Computed values

crystal; space group; system; functional; remark; result
substitutional Al on the W site next to Se vacancy in freestanding 2H-WSe2 monolayer; -; -; rev-vdW-DF2; not checked against measurements; complex binding energy for neutral defects (positive = bound) 1.08 eV
bare Co(0001); -; "reaction Co(C5H5)(CO)* → Co(C5H5)* + CO* (further dissociation; following CoCp(CO)2 → Co(C5H5)(CO)* + CO*; the grafted Co is bonded to four Co of the surface), 0.84 nm² cell"; r2SCAN+rVV10; -; "d(Co–C) at the TS (bond cleaved) 2.62 Å; lower bound on the size of the imaginary frequency along the reaction coordinate at the TS 77 cm⁻¹"
reaction Cu(hfac)(cod)* + O* → Cu(cod)* + CF3C(O)2CHC(CF3)O* on Cu(111); -; cod: 1,5-cyclooctadiene, hfac: hexafluoroacetylacetonate; harmonic transition-state theory on RPBE//rev-vdW-DF2; "the saddle is only one stage's, and another may be higher; a lower minimum lies just before the saddle; DFT didn't follow the whole path"; "log10 of the forward rate constant in site⁻¹ s⁻¹ at 200 °C and unit coverages 5.6; log10 of the forward rate constant in site⁻¹ s⁻¹ at 300 °C and unit coverages 6.8; log10 of the forward rate constant in site⁻¹ s⁻¹ at 400 °C and unit coverages 7.6"
the aqueous cleavage of the Hf-O bond of Hf(OH)3-OHf(OH)3 (a cluster model of HfO2) by HF2⁻; -; 3 further explicit waters, etchant at 1 mol/L, a path on which the metal first binds the new group; ωB97M-V/SMD//B3LYP-D4; "this method missed its lab check; includes the metal's uptake of water; the metal may hold too few waters; forms with a further bridge, which can be much lower, were left out"; relative electronic energy of the product complex (separated reactants set to zero) -243.6 kJ mol⁻¹
N(CH3)3_ads → CH3N(CH2)CH3_ads + H_ads on aluminum-terminated NiAl(100); -; -; harmonic transition-state theory on optB88-vdW//rev-vdW-DF2; the same calculation in rev-vdW-DF2 missed its lab check on barriers; "log10 k_fwd (s⁻¹) at 200 °C 2.0; log10 k_fwd (s⁻¹) at 300 °C 3.8; log10 k_fwd (s⁻¹) at 400 °C 5.1; log10 of the backward rate constant in site⁻¹ s⁻¹ at 300 °C and unit coverages -4.0; log10 of the reactive sticking coefficient at 300 °C -2.9"
monoclinic HfO2; P21/c; C on O's site next to Ta on Hf's site, in its lowest form at each charge; DD-r2SCAN; not checked against measurements; "relaxation volume for q = -2, EF at the VBM 8.4 Å³; relaxation volume (charge state -2, electron reservoir at the CBM) 5.9 Å³"
adsorbate-free W(110) surface; -; ordered monolayer of the phosphonic acid C6H2F5O3P (R-PO(OH)2 → RPO3H* + ½ H2, R = pentafluorophenyl); optB88-vdW on rev-vdW-DF2 geometries; this kind of calculation missed its lab check; surface coverage that minimizes the energy per molecule (out of 2.83, 3.54 and 4.04) 4.04 molecules/nm²
SrO; Fm-3m; (210) surface, 16.2 Å slab, relaxed in the 1×1 cell, cut between atomic planes 1.15 Å apart, with Sr and O outermost on both sides; r2SCAN; "may depend on the slab's thickness; may be a surface state"; ionization energy from the highest occupied level 3.68 eV
C2H5 adsorbed on the (111) face of rhodium with an existing adlayer of 1.9 EtCp/nm²; -; simulation cell of 1.57 nm² in the surface plane; optB88-vdW//rev-vdW-DF2; "the same calculation in rev-vdW-DF2 missed its lab check on clean surfaces; the clean surface's cell may differ in width"; change in E_ads with respect to the pristine surface (positive = less strongly bound) 0.06 eV
β-phase Si3N4 (0001) surface with areal densities of 6.0 NH2/nm² and 6.0 NH/nm²; -; band of the antisymmetric N-H stretch of weakly hydrogen-bonded NH2 bonded to Hf and Si (one mode per cell) at the reacting site before the step N-Hf(NH2)(NEtMe)2* + NH3 → N-Hf(NH2)2(NEtMe)* + HNEtMe (earlier: Hf(NEtMe)4 binds at N-H and loses NEtMe as HNEtMe, then NH3 replaces the grafted group's NEtMe with NH2, releasing HNEtMe), lateral cell size 1.5 nm²; rev-vdW-DF2; -; average bond length for the stretching mode 1.026 Å
surface reaction H2(ad) → 2 H(ad) on Mo(321) with coadsorbed CO (9.0 nm⁻²); -; simulation cell of 1.11 nm² in the surface plane; harmonic transition-state theory on r2SCAN+rVV10//rev-vdW-DF2; "the same calculation in rev-vdW-DF2 missed its lab check on clean surfaces' barriers; the layer has a lower arrangement that the search missed; the search may have missed a lower arrangement of the layer"; "log10 k_fwd (s⁻¹) at 200 °C 11.9; log10 k_fwd (s⁻¹) at 300 °C 12.0; log10 k_fwd (s⁻¹) at 400 °C 12.1; log10 of the reactive sticking coefficient at 300 °C, neglecting site blocking by the layer -0.9"
tetragonal (P4mm) KNbO3(001) sandwiched between short-circuited Ir(001) electrodes; -; 16 cation planes, lower termination NbO2, upper termination KO, face-centered cubic Ir epitaxially strained to the film, no intermixing, single domain, P away from the lower interface; r2SCAN+rVV10; "the same calculation in HSE06 missed its lab check; sensitive to the k-mesh; a band edge is near the Fermi level in r2SCAN+rVV10, so carriers may spill into the film"; "electron SBH at the interface on the tail side of the polarization vector 0.24 eV; n-type Schottky barrier with polarisation pointing towards the interface 0.01 eV; φBp at the interface where P points from the electrode into the film 1.74 eV; depth of the valence-band maximum below the electrode Fermi level (P toward the interface) 1.97 eV"
layered hexagonal (held flat) GaN with Zn on 25% of the cation sites and Mo on 8.33% of the cation sites; -; stress-free, one quasi-random Ga32Zn12Mo4N48 cell; HSE06 on r2SCAN+rVV10 geometries; "not checked against measurements; an electronic state is unsure; a structure has almost no gap, so the k-mesh may be too coarse; a structure wasn't relaxed in its final electronic state"; energy referenced to the wurtzite polymorph 333.7 meV per formula unit
rutile GeO2 (P42/mnm) with Ta at 4.17% of the Ge positions and a dopant density of 1.5 × 10²¹ /cm³; -; without spin-orbit coupling, periodic arrangement of neutral dopant atoms, undoped bulk r2SCAN cell dimensions; HSE06 on r2SCAN geometries; "not checked against measurements; one dopant per cell can't show mixed charge states"; free carriers per dopant in the host bands 0.00
otherwise adsorbate-free Si(001)-2×1 at +1.5% in-plane strain; -; "reaction SiH2Cl* → SiH2* + Cl* (decomposition of an adsorbed fragment; the group's Cl moves to a surface Si atom that is three or more bonds from its site, and its Si atom bonds to a surface Si atom that is two bonds from its site) at the two atoms of one dimer (Si-SiH2Cl and Si-Cl), 2.44 nm² slab cell"; transition-state theory on HSE06-D3(BJ)//r2SCAN+rVV10; "r2SCAN+rVV10 missed its lab check on barriers; a state with two lone dangling bonds may have a lower, spin-polarized form; the reference surface relaxed to a lower form"; "common logarithm of the reaction rate constant over the barrier (s⁻¹) at T = 400 °C 6.9; common logarithm of the reaction rate constant over the barrier (s⁻¹) at T = 600 °C 8.1; common logarithm of the reaction rate constant over the barrier (s⁻¹) at T = 800 °C 8.8; common logarithm of the reaction rate constant over the barrier (s⁻¹) at T = 1000 °C 9.3"
single Hf adatom on TiN(111) with 1 ML of O occupying the sites of the next N layer; -; -; RPBE; "the same calculation in r2SCAN+rVV10 missed its lab check on barriers; an idealized termination"; lowest hopping diffusion barrier 1.148 eV
Ga_Al near the Al2O3/cation-terminated In0.5Ga0.5As(001) interface; -; 2.0 Å into the amorphous Al2O3 from interface 2, the lower cation-terminated (001) face of In0.5Ga0.5As against Al2O3, at a site bonded to 4 O; HSE06; "one site in one model; shallow levels aren't counted; includes a wider rearrangement of the stack"; equilibrium defect charge state across the full band gap of In0.5Ga0.5As 0.00 e
Al(C2H5)2* → Al(C2H5)* + C2H5* on Al/Ru-terminated RuAl(110); -; -; r2SCAN+rVV10//rev-vdW-DF2; "this method puts whole depositions too far uphill; the slab's lower magnetic state isn't used"; ΔE_rxn (species adsorbed separately) -0.44 eV
SiBr adsorbed on Si-terminated Mo3Si(110) precovered with 17.7 Si per nm²; -; 1.35 nm² cell; rev-vdW-DF2; "the surface itself rearranges; the search may have missed a lower arrangement of the layer"; "net Bader charge of the adsorbate -0.02 e; adsorbate-induced work function change 0.04 eV; highest unscaled harmonic adsorbate frequency ω_max 405 cm⁻¹"
reaction Ir(C2H4)2(Cp)* → Ir(cyclo[CCHCHCHCH])(C2H4)2* + H* on Si-terminated IrSi(011) (axes b < a < c); -; -; r2SCAN+rVV10//rev-vdW-DF2; "this method puts whole depositions too far uphill; an adsorbate's ring lies on the surface, and has nearly left its metal"; ΔE_rxn (species adsorbed separately) -0.95 eV
Co(CO)4* on Si-terminated CoSi2(111) precovered by CH3* at 5.4 nm⁻²; -; simulation cell of 1.12 nm² in the surface plane; r2SCAN+rVV10//rev-vdW-DF2; "the same calculation in rev-vdW-DF2 missed its lab check on clean surfaces; the surface itself rearranges"; "adsorption energy E_ads (negative = bound) -1.96 eV; change in E_ads with respect to the pristine surface (positive = less strongly bound) 0.11 eV"
a-InGaZnO4 with 6.9 surface OH sites per nm²; -; "band of the Ga-O stretch of O bonded to Ga, In and Sn (mixed with the Sn-O stretch of O bonded to Ga, In and Sn; one mode per cell) at the reacting site before the step O-SnMe3* + H2O → O-SnMe2(OH)* + CH4 (earlier: SnMe4 binds at O-H and loses Me as CH4), lateral cell size 1.2 nm²"; rev-vdW-DF2; "such values missed their lab check in r2SCAN+rVV10; one small patch, and a learned potential made the glass"; harmonic frequency ω 641 cm⁻¹
bare bixbyite Sc2O3(111) surface; -; reaction Sc(CH3COO)2* + CH3COOH(g) → Sc(CH3COO)3* + H* (on O) at a top Sc atom (originally bonded to 5 O), lateral cell area of 1.67 nm²; HSE06-D3(BJ)//r2SCAN+rVV10; "not checked against measurements; a state may be metastable"; ligand uptake energy (negative = exothermic) -1.79 eV
amorphous indium-gallium oxide (1:2 In:Ga); -; "O atom (bonded to 2 In and 1 Ga; 2.82 Å from the defect) at interstitial H (charge -1; as H on metal; nearest metals Ga at 1.8 Å, In at 2.1 Å, In at 2.4 Å, In at 3.3 Å and Ga at 3.5 Å)"; HSE06 on r2SCAN geometries; "such values missed their lab check; a learned potential made the glass; usually not the lowest form at this charge; includes a lasting rearrangement of the glass"; nuclear quadrupole coupling constant C_Q of ¹⁷O 6.31 MHz